DFT results

Within ωB97X-D3(BJ), the reactant complex of the gas-phase ligand exchange Cu(acac)2 + AlCl3 → Cu(acac)Cl + Al(acac)Cl2 (doublet; acac: acetylacetonate) is found to have an aluminum–oxygen distance for the bond that the reaction forms of 1.83 Å and a Mayer bond order of the Al–O bond formed in the reaction of 0.63. Within ωB97X-D3(BJ), the transition state of the gas-phase ligand exchange Cu(acac)2 + AlH3 → CuH(acac) + AlH2(acac) (doublet path, step 2 of 2; acac: acetylacetonate) is found to have an aluminum–oxygen distance for the bond that the reaction forms of 1.85 Å and a Mayer bond order of the Al–O bond formed in the reaction of 0.85. The Al_Cu + O_i defect complex in Cu (space group Fm$\bar{3}$m, #225) (supercell size: 108 sites) was studied in r²SCAN, where its Al–O distance in the lowest-energy configuration found equals 1.77 Å.